Simulation summary

DFT-PBEsol gives NbRu2Pt (P4/mmm, no. 123) a D(E) averaged from about 0.2 eV below to about 0.2 eV above EF of 0.765 states/eV per atom, an average Fermi velocity of 4.624 10⁵ m/s, an arithmetic mean of the Voigt and Reuss shear moduli of 174.6 GPa, a VRH Young's modulus of 438.6 GPa, a C11 of 474.8 GPa and a C12 of 199.5 GPa.
DFT-r2SCAN predicts that WRu5N3 (P3m1, no. 156) has a D(E) averaged from about 0.2 eV below to about 0.2 eV above EF of 0.980 states/eV per atom.
PET-MAD-S 1.6 (machine-learned potential) predicts that Ag3Al5 (Cmm2, no. 35) has a formation energy per atom of -0.02 eV per atom.
Measurements on unstrained TiSi2 (Fddd) find a plasma energy of 4.2 eV (optical). DFT-PBEsol predicts that C54 TiSi2 (Fddd) (+1% biaxial strain in the (010) plane) has a D(E) averaged from about 0.2 eV below to about 0.2 eV above EF of 0.374 states/eV per atom, a direction-averaged Drude plasma frequency of 5.074 eV, an orientationally averaged ρλ figure of merit of 12.31 10⁻¹⁶ Ω m², an energy difference ΔE with respect to the unstrained lattice of 3.956 meV atom⁻¹ and a mean biaxial stress (tension positive) of 4.419 GPa.
mTASK gives MgCu2SiSeTe3 (Cm) (+1.5% biaxial strain in the (001) plane) a calculated minimum direct band gap of 1.911 eV.
GFN1-xTB (tight binding) gives 3R-MoSSe (R3m, no. 160) (+1.5% biaxial strain in the (0001) plane) (remark: doubtful: it relaxed to a cell whose proportions differ from the given one's by over 8%) a volume per atom of 19.3 Å³/atom.
r²SCAN+D3(BJ) gives La4O2Te3S (Cm, no. 8) (remark: doubtful) an average ε∞ of 7.325 and a direction-averaged n(0) of 2.706.
DFT-HSE06 gives K2Zn2PAs (P-6m2, no. 187) a calculated minimum direct band gap of 1.348 eV.
DFT-r2SCAN predicts that Zr4RuCu (Cmmm, no. 65) (-1% biaxial strain in the (100) plane) (remark: without LO-TO splitting) has an ω_max(Γ) of 235 cm⁻¹.
r²SCAN+D3(BJ) gives Ti3S3Se2Te (R3, no. 146) (at 0.5 GPa) (remark: without LO-TO splitting) an ω_max(Γ) of 364 cm⁻¹.
r²SCAN+SOC gives Ir2CuPtAl4 (C222, no. 21) a formation energy per atom of -0.82 eV per atom.
In the lab, unstrained Au (Fm-3m) shows a plasma energy of 9 eV (Drude, interband term separate). DFT-PBEsol gives face-centered cubic gold (+3% uniaxial strain along [110]) a D(E) averaged from about 0.2 eV below to about 0.2 eV above EF of 0.285 states/eV per atom, an average Fermi velocity of 13.35 10⁵ m/s, a direction-averaged Drude plasma frequency of 8.920 eV, an orientationally averaged ρλ figure of merit of 8.381 10⁻¹⁶ Ω m² and an applied uniaxial stress (σ > 0 for tension) of 2.214 GPa.
DFT-PBEsol predicts that Cu3TaS3Te (R3m) has an electron effective mass m* of 1.19 m0.
DFT-HSE06 gives K2YBiSe4 (P2/m, no. 10) a formation energy per atom of -1.42 eV per atom.
PET-OMat-S (machine-learned potential) predicts that Al2SbAs (P4/mmm, no. 123) (+2.4% uniaxial strain along [110], other dimensions held) has a lowest Γ-point phonon frequency excluding acoustic modes (imaginary reported as negative) of -99.60 cm⁻¹.
DFT-PBEsol gives Y2InN (R-3m, no. 166) a lowest Γ-point phonon frequency excluding acoustic modes (imaginary reported as negative) of 83.02 cm⁻¹, a phonon-limited basal-plane resistivity at 300 K of 26.66 uOhm cm, a phonon-induced electrical resistivity in the c direction at 300 K of 82.51 uOhm cm, a dimensionless electron–phonon coupling λel-ph of 0.448 and an electron mean free path at 300 K of 4.555 nm.
r²SCAN+D3(BJ)-ATM gives LiRhS2 (P-3m1, no. 164) an electron effective mass m* of 0.60 m0.
r²SCAN0 predicts that Cd3MgS2Te2 (P3m1) (at 6 GPa) has a calculated minimum direct band gap of 1.962 eV.
HSEsol gives Hf2MoFe (Fm-3m, no. 225) a calculated electronic band gap of 0.00 eV.
WC gives Pd7Te (Fm-3m) a D(E) averaged from about 0.2 eV below to about 0.2 eV above EF of 1.300 states/eV per atom.
rev-vdW-DF2 gives Ti2RuZn (P4/mmm, no. 123) (+2% uniaxial strain along [001], other dimensions held) a D(E) averaged from about 0.2 eV below to about 0.2 eV above EF of 0.482 states/eV per atom, an average Fermi velocity of 3.054 10⁵ m/s, an energy difference ΔE with respect to the unstrained lattice of 3.214 meV atom⁻¹ and an applied uniaxial stress (σ > 0 for tension) of 3.529 GPa.
DFT-HSE06 gives K2Mg2Si2O7 (P-31m, no. 162) a calculated electronic band gap of 7.03 eV.
CHGNet 0.3.0+D3(BJ) (machine-learned potential) predicts that SO2 (P21) (at 3 GPa) has a lowest Γ-point phonon frequency excluding acoustic modes (imaginary reported as negative) of 81.66 cm⁻¹.
DFT-r2SCAN gives Pb3Zn2Se5 (C2/m) a mh* (harmonic average over directions) of 0.255 m0.
DFT-PBEsol gives TiCu3 (P63/mmc, no. 194) a D(E) averaged from about 0.2 eV below to about 0.2 eV above EF of 0.973 states/eV per atom, an arithmetic mean of the Voigt and Reuss shear moduli of 39.94 GPa, a VRH Young's modulus of 110.4 GPa, a C11 of 195.6 GPa, a C12 of 158.6 GPa and a C13 of 104.0 GPa.
mBEEF gives Mo2S3Se (Imm2) a D(E) averaged from about 0.4 eV below to about 0.4 eV above EF of 0.515 states/eV per atom.
DFT-PBEsol gives TiWCu (P4/nmm) a K0 of 198 GPa.
r²SCAN+SOC predicts that Nb2Mo (I4/mmm, no. 139) has a volume per atom of 17.1 Å³/atom.
DFT-HSE06 gives Ca2Cu2AsSb (P-6m2, no. 187) a formation energy per atom of -0.85 eV per atom.
PBEsol+DMFT predicts that RbCo2P2 (I4/mmm, no. 139) has a maximum long-time d-shell magnetic moment in the paramagnetic phase of 0.084 Bohr magnetons, a max. instantaneous d moment of 1.392 Bohr magnetons and a quasiparticle mass enhancement factor m*/mb of 1.209.
DFT-r2SCAN predicts that Zn5STe4 (R3m) has a formation energy per atom of -0.60 eV per atom.
DFT-PBEsol predicts that BaPbHgO2Br2 (Cm) has an arithmetic mean of the Voigt and Reuss shear moduli of 14.70 GPa, a VRH Young's modulus of 38.68 GPa, a Poisson's ratio from the Hill-averaged bulk and shear moduli of 0.316, a longitudinal sound velocity vl (polycrystalline) of 2.753 km/s and a transverse wave speed cT in a polycrystalline solid of 1.428 km/s.